{"formula": "Cd₂AsBr", "sg": "P3m1, #156", "case": "substitutional Ga impurity at the Cd site (Ga_{Cd}) (4-fold site), 1 in 18", "xc": "SevenNet-0 (machine-learned potential)", "substitution energy E_sub [eV]": 0.3}
{"formula": "Co2NiSi6", "sg": "P-3m1", "case": "(10-10) surface, 13.2 Å film", "xc": "PBE", "average DOS within approximately ±0.2 eV of the Fermi level [states/eV per atom]": 0.382}
{"formula": "ordered In₀.₆Al₀.₄As", "sg": "R3m, #160", "xc": "r2SCAN", "calculated energy band gap [eV]": 0.7}
{"formula": "chromium(III) telluride (Cr₂Te₃)", "sg": "R3̄, #148", "lab value": "Cr2Te3 (P-31c): density = 7 g/cm³", "xc": "PBE", "D_calc [g/cm³]": 6.387, "average nearest-neighbor distance [angstrom]": 2.730, "unit cell dimension a [angstrom]": 6.888, "c lattice constant [angstrom]": 18.48, "average distance from Cr to its 6 nearest neighbors [angstrom]": 2.750}